Ce:ZrO2, tetragonal P42/nmc, 6.25% cation-site substitution, dopants ordered into adjacent cation planes in turn perpendicular to the polar-phase c axis, supercell of Zr30Ce2O64, σij = 0 for all components by r2SCAN (remark: not checked against measurements) → theoretical bandgap energy (counting any defect levels) 2.63 eV
amorphous In-Ga-Zn-O (In:Ga:Zn = 2:1:2), Ga atom (bonded to 5 O; 3.49 Å from the defect) at an O vacancy holding two H (charge +2; as one H on metal and a hydroxyl; the missing O was bonded to 2 In, 1 Ga and 1 Zn; nearest metals Zn at 1.9 Å, In at 2.2 Å, Ga at 2.4 Å, In at 2.6 Å and Zn at 3.2 Å) by LAK on r²SCAN geometries (remark: such values missed their lab check; a learned potential made the glass; the sign means little, as η is near 1) → ⁷¹Ga QCC (C_Q) 25.2 MHz
β-gallium(III) oxide [C2/m, no. 12], Zn substitutional on Ga (ZnGa), S = 1/2 center of charge 0 and roughly Cs symmetry, on the Ga site coordinated by 4 O at 1.84 Å on average by r²SCAN on HSE06 geometries → net unpaired spin on all gallium atoms combined -0.02 electrons, net unpaired spin on all oxygen atoms combined 0.98 electrons, net unpaired spin on all zinc atoms combined 0.04 electrons
EtOH adsorbed on W(110), with half a layer of O in threefold hollows (2×1), adsorbed without dissociation, 0.88/nm² by rev-vdW-DF2 → shortest O(adsorbate)-W(surface) bond length 2.37 angstrom
PhSH adsorbed on Si(100)-(2×1), with one OH and one H on each dimer, and every OH on the same side of the row, adsorbed without dissociation, 0.85/nm² by HSE06-D3//r²SCAN+rVV10 (remark: not checked against measurements) → adsorption energy (negative if bound) -0.74 eV
bare NiSi(010), in the setting Pnma, whose b is the shortest axis, N atom (in NH2; bonded to 2 H, and to Si of the surface; donating an H bond to N; one of 2 alike) of reacted N2H4 (split into 2 × NH2 (on Si)), coverage 0.89 per nm² by r²SCAN ΔSCF on r²SCAN+rVV10 geometries (remark: not checked against measurements; the thin slab distorts; the surface is metastable, as it has a lower form; other products may be lower) → N 1s core-level shift relative to N bonded to 2 H and one N in gas-phase N2H4 after adding the work function of the adsorbate-free surface -3.54 eV, nitrogen 1s binding energy shift excluding final-state relaxation (measured from N with 2 H and one N as bonded neighbours in N2H4 vapour, aligned to the vacuum level by adding the adsorbate-free work function) 0.00 eV, N 1s final-state shift vs. N bonded to 2 H and one N in gas-phase N2H4 after addition of the adsorbate-free substrate's work function -3.54 eV
nickel monoaluminide [Pm-3m, no. 221], N_Ni–O_Ni defect pair, with both N and O off-center,, structure type: CsCl, supercell size: 108 sites by r2SCAN (remark: not checked against measurements; may include binding to the vacancies beside the guests; the two sharing one site, which wasn't tried, may be lower; the interaction reaches far, so further shells and periodic images may matter; only an order of magnitude, with no vibrational entropy) → log₁₀ Keq for the pairing reaction X + Y ⇌ XY at 100 °C (dilute limit, concentrations normalized per host atom) 18.4, log₁₀ Keq for the pairing reaction X + Y ⇌ XY at 400 °C (dilute limit, concentrations normalized per host atom) 10.0
reaction Ru(EtCp)(dmpd)* → Ru(dmpd)* + (EtCp)* on Ru(0001) precovered with 7.5 O per nm², 1.59 nm² cell, dmpd: 2,4-dimethylpentadienyl by harmonic transition-state theory on optB88-vdW//rev-vdW-DF2 (remark: the same calculation in rev-vdW-DF2 missed its lab check on clean surfaces' barriers; any barrier to entering the layer is left out; DFT didn't follow the whole path; may be too fast, as any rise to the separated fragments isn't counted) → log10 of the unblocked reaction probability per gas-surface encounter at 300 °C (no blocking by the layer) -2.9
Ge dangling bond (backed by two Si and one Ge) with added H near the interface of SiO2 on relaxed Si0.25Ge0.75(001), located in Si0.25Ge0.75, interface 1 at a distance of 0.9 Å by r2SCAN (remark: one site in one model; a lower structure may be missing; the same calculation in HSE06 missed its lab check) → reaction energy ΔE of passivation by atom exchange with H2 molecules, for a Fermi level in the middle of the Si0.25Ge0.75 band gap (ΔE < 0 if exothermic) -0.73 eV
product complex of the gas-phase ligand exchange Ru(Me-amd)2(CO)2 + BH3 → RuH(Me-amd)(CO)2 + BH2N(C(CH3)(NCH3))(CH3), singlet; Me-amd: N,N'-dimethylacetamidinate by ωB97X-D3(BJ) → distance between the B and N atoms that become bonded in the reaction 1.55 angstrom, MBO of the B–N bond that forms in the reaction 0.89
LaAuSn [P63mc], r2SCAN structure by r²SCAN + spin-orbit coupling + Boltzmann transport with a constant mean free path (remark: the same calculation in r2SCAN missed its lab check; its Fermi surface is small, so slight doping could change this greatly) → apparent Hall density at T = 295 K based on the magnitude of the average RH 0.111 ×10²² cm⁻³, μ_Hall/ℓ (T = 295 K, MFP ℓ in nm) 2.07 cm² V⁻¹ s⁻¹
clean Cu(100), tetrakis(ethylmethylamido)hafnium adsorbed, slab cell with a surface area of 1.01 nm² by r²SCAN+rVV10 (remark: crowded by its periodic images) → E_ads of the molecule (negative = bound) -2.22 eV